Computed values

| compound | case | theory | remark | molecular adsorption energy (negative if bound) [eV] |
|---|---|---|---|---|
| amorphous HfO2 surface with an OH density of 6.7 nm⁻² | tris(methylcyclopentadienyl)yttrium adsorbed on a full inhibitor layer of aniline (bound by aniline + OH* → C6H6N* + H2O; 4.2 per nm²), 1.19 nm² surface unit cell | ωB97M-V//r2SCAN+rVV10 | not checked against measurements; one patch of a glass that a learned potential made | -1.02 |
| bare TiN(100) | bis(1-dimethylamino-2-propoxo)copper adsorbed, 1.78 nm² cell | optB88-vdW//r2SCAN+rVV10 | not checked against measurements; the adsorbed molecule has a nearly broken bond | -4.36 |
| bare Mo(110) slab | Si(NCO)4 adsorbed on a full inhibitor layer of aniline (bound by aniline → C6H6N* + ½ H2; 2.6 per nm²), 1.54 nm² surface unit cell | optB88-vdW//r2SCAN+rVV10 | not checked against measurements | -0.86 |
| W(110)-(2×1)-O (0.5 ML, threefold hollow sites) | tricarbonyl(trimethylenemethane)ruthenium adsorbed on a full inhibitor layer of (dimethylamino)trimethylsilane (bound by SiMe3(NMe2) → SiC3H9* + C2H6N*; 1.2 per nm²), less one molecule per cell,, 1.70 nm² surface unit cell | rev-vdW-DF2//r2SCAN+rVV10 | not checked against measurements | -0.66 |
| bare Ru(0001) slab | tricarbonyl(trimethylenemethane)ruthenium adsorbed on a full inhibitor layer of diethyl disulfide (bound by Et2S2 → 2 C2H5S*; 2.5 per nm²), 1.57 nm² surface unit cell | rev-vdW-DF2//r2SCAN+rVV10 | not checked against measurements | -0.35 |
| adsorbate-free amorphous Al2O3 | bis(ethylcyclopentadienyl)ruthenium adsorbed on a full inhibitor layer of aniline (bound by aniline → C6H6N* + H*; 2.7 per nm²), less one molecule per cell,, 1.11 nm² surface unit cell | optB88-vdW//r2SCAN+rVV10 | not checked against measurements; crowded by its periodic images; one patch of a glass that a learned potential made | -1.68 |
| amorphous SiO2 with 4.1 OH per nm² | tricarbonyl(trimethylenemethane)ruthenium adsorbed on a full inhibitor layer of octylphosphonic acid (bound by OctPO3H2 + OH* → PC8H18O3* + H2O; 4.1 per nm²), less one molecule per cell,, 1.45 nm² cell | optB88-vdW//r2SCAN+rVV10 | not checked against measurements; one patch of a glass that a learned potential made; the reference layer relaxed to a lower form; the slab has a lower form | -0.76 |
| bare Cu(111) slab | tricarbonyl(trimethylenemethane)ruthenium adsorbed on a full inhibitor layer of isopropanol (bound by iPrOH → C3H7O* + ½ H2; 3.4 per nm²), less one molecule per cell,, 1.48 nm² surface unit cell | optB88-vdW//r2SCAN+rVV10 | not checked against measurements; it binds more strongly between the inhibitors; the inhibitors move aside, over an unknown barrier | 0.03 |